## MgZn7Se8 (F-43m), interstitial P, an ordered alloy
DFT-HSE06 results
remark: the guest may have taken a host atom's site
d_min(P–Se), q = +3: 2.27 Å